At the r²SCAN+rVV10 level, the gallium tin iodide Ga2SnI8 [#12] shows an E_form of -0.53 eV atom⁻¹.
At the DFT (r2SCAN) level, intermetallic Co5Ni3Al18 [#8] shows a shear modulus of 97.9 GPa, a modulus of elasticity of 238 GPa, a ν of 0.22, a D_calc of 4.50 g cm⁻³, a bulk modulus of 139 GPa and an elastic anisotropy index Aᵁ of 0.08.